| crystal | space group | system | theory | remark | result |
|---|---|---|---|---|---|
| PdAu2Sn4 | R-3m | - | MVS | - | average DOS within approximately ±0.2 eV of the Fermi level 0.375 states/eV per atom |
| HfTaCN | Pmma | cell parameters taken from HfZrCN | WC | - | average DOS within approximately ±0.2 eV of the Fermi level 0.294 states/eV per atom |
| V2RhC | P6_3/mmc | - | DFT (r2SCAN) | - | average DOS within approximately ±0.2 eV of the Fermi level 0.737 states/eV per atom |
| CaNi3Al2 | P6/mmm | - | DFT (LDA) | doubtful | average DOS within approximately ±0.2 eV of the Fermi level 0.382 states/eV per atom |
| Ba2ZnAu | P3m1 | - | DFT (PBEsol) | - | average DOS within approximately ±0.2 eV of the Fermi level 1.080 states/eV per atom; G_H 6.36 GPa; VRH Young's modulus 16.80 GPa; c11 28.41 GPa; c12 12.56 GPa; c13 7.48 GPa |
| Zr6PtIn | Pm-3 | - | HSE12 | - | average DOS within approximately ±0.2 eV of the Fermi level 0.709 states/eV per atom; G_H 53.04 GPa; VRH Young's modulus 138.8 GPa; c11 225.0 GPa; c12 68.73 GPa; c44 40.73 GPa |
| Ta3NbW2Ru2 | Pmm2 | - | OFR2 | - | average DOS within approximately ±0.2 eV of the Fermi level 0.417 states/eV per atom |
| VZn2 | P6/mmm | cell parameters taken from VCu2 | DFT (LDA) | - | average DOS within approximately ±0.2 eV of the Fermi level 1.075 states/eV per atom; avg. Fermi velocity v_F 3.144 10⁵ m/s; spin polarisation of the electronic states near the Fermi level 18.44 %; max. atomic spin moment m_s 0.669 μB |
| Cd3Au2Zn | P4/mmm | - | LDA (VWN) | - | average DOS within approximately ±0.2 eV of the Fermi level 0.283 states/eV per atom |
| InSn2 | Pnnm | - | rev-vdW-DF2 | - | average DOS within approximately ±0.2 eV of the Fermi level 0.586 states/eV per atom |
| LaPtNAs | P4/nmm | - | BEEF-vdW | - | average DOS within approximately ±0.2 eV of the Fermi level 0.458 states/eV per atom |
| BaPdCdGa | R3m | -1% uniaxial strain along [0001] | DFT (r2SCAN) | - | average DOS within approximately ±0.2 eV of the Fermi level 0.576 states/eV per atom; avg. Fermi velocity v_F 5.031 10⁵ m/s; energy difference ΔE with respect to the unstrained lattice 0.406 meV atom⁻¹; uniaxial stress (tension positive) -0.412 GPa |
| V3Rh2Pt | P4/mmm | - | DFT (r2SCAN) | - | average DOS within approximately ±0.2 eV of the Fermi level 0.983 states/eV per atom; isotropically averaged Drude plasma energy 6.228 eV; Drude plasma frequency for light polarized in the basal plane 6.479 eV; direction-averaged ρλ 6.067 10⁻¹⁶ Ω m²; ρλ perpendicular to the c-axis 5.390 10⁻¹⁶ Ω m²; ρ_0λ along c 8.102 10⁻¹⁶ Ω m² |
| Ti5NbC3 | P31m | - | DFT (LDA) | - | average DOS within approximately ±0.2 eV of the Fermi level 0.899 states/eV per atom |
| HfTaNbC2 | Imm2 | +2% biaxial strain in the (001) plane, other dimensions held | hybrid DFT (HSE06) | - | average DOS within approximately ±0.2 eV of the Fermi level 0.259 states/eV per atom; energy difference ΔE with respect to the unstrained lattice 21.10 meV atom⁻¹; mean in-plane stress (negative in compression) 11.49 GPa |
| ZrMoSe3Te | P3m1 | P = 4 GPa | hybrid DFT (HSE06) | - | average DOS within approximately ±0.2 eV of the Fermi level 0.305 states/eV per atom |
| MoSi | P2_13 | cell parameters taken from VSi | DFT (r2SCAN) | - | average DOS within approximately ±0.2 eV of the Fermi level 0.572 states/eV per atom |
| PtPd2 | Cmcm | uniaxial strain ∥ [001]: -4.5% | r2SCAN-L | - | average DOS within approximately ±0.2 eV of the Fermi level 1.878 states/eV per atom; energy difference ΔE with respect to the unstrained lattice 5.030 meV atom⁻¹; uniaxial stress (tension positive) -2.199 GPa |
| Ta5Pt | C2/m | +1.5% biaxial strain in the (100) plane, other dimensions held | DFT (r2SCAN) | - | average DOS within approximately ±0.2 eV of the Fermi level 0.631 states/eV per atom; energy difference ΔE with respect to the unstrained lattice 11.79 meV atom⁻¹; mean in-plane stress (negative in compression) 6.937 GPa |
| NbMoSe3Te | P3m1 | (0001) in-plane biaxial strain of -3%, no out-of-plane cell relaxation | rVV10 | - | average DOS within approximately ±0.2 eV of the Fermi level 0.583 states/eV per atom; energy difference ΔE with respect to the unstrained lattice 23.95 meV atom⁻¹; mean in-plane stress (negative in compression) -5.825 GPa |
| Ti2V3 | Fmmm | - | DFT (r2SCAN) | - | average DOS within approximately ±0.2 eV of the Fermi level 1.605 states/eV per atom |
| PdWP2 | P6_3/mmc | cell parameters taken from NiWP2 | SOGGA | - | average DOS within approximately ±0.2 eV of the Fermi level 0.232 states/eV per atom |
| AgCuSb | F-43m | - | rSCAN | - | average DOS within approximately ±0.2 eV of the Fermi level 0.330 states/eV per atom; avg. Fermi velocity v_F 10.18 10⁵ m/s |
| W2IrNi | Pmm2 | uniaxial strain ∥ [100]: -1.5% | BEEF-vdW | - | average DOS within approximately ±0.2 eV of the Fermi level 0.682 states/eV per atom; avg. Fermi velocity v_F 4.135 10⁵ m/s; energy difference ΔE with respect to the unstrained lattice 4.807 meV atom⁻¹; uniaxial stress (tension positive) -6.979 GPa |
| SrCaLa2Pt | P4/mmm | - | optB86b-vdW | - | average DOS within approximately ±0.2 eV of the Fermi level 1.131 states/eV per atom |
| Ge2C | I-4m2 | - | DFT (LDA) | - | average DOS within approximately ±0.2 eV of the Fermi level 0.053 states/eV per atom |
| CoAlCu | I4mm | - | DFT (PBEsol) | - | average DOS within approximately ±0.2 eV of the Fermi level 0.498 states/eV per atom; avg. Fermi velocity v_F 3.757 10⁵ m/s; G_H 81.01 GPa; VRH Young's modulus 210.6 GPa; Poisson's ratio (Voigt–Reuss–Hill average) 0.300; aggregate compressional wave velocity V_P 6.279 km s⁻¹ |
| W2CuNi | Pmm2 | - | DFT (r2SCAN) | - | average DOS within approximately ±0.2 eV of the Fermi level 0.673 states/eV per atom; avg. Fermi velocity v_F 3.555 10⁵ m/s |
| Ba2VSbO6 | Fm-3m | - | SCAN | doubtful: the run may have ended in a false, metastable or unconverged electronic or spin state | average DOS within approximately ±0.2 eV of the Fermi level 0.548 states/eV per atom |
| MoNi2 | Fd-3m | - | DFT (LDA) | - | average DOS within approximately ±0.2 eV of the Fermi level 1.299 states/eV per atom |
| Eu4STe3 | C2/m | - | DFT (PBEsol) | doubtful | average DOS within approximately ±0.2 eV of the Fermi level 1.667 states/eV per atom |
| YZrIn2 | Fm-3m | - | DFT (r2SCAN) | - | average DOS within approximately ±0.2 eV of the Fermi level 1.136 states/eV per atom; avg. Fermi velocity v_F 3.068 10⁵ m/s; isotropically averaged Drude plasma energy 4.324 eV; direction-averaged ρλ 11.87 10⁻¹⁶ Ω m² |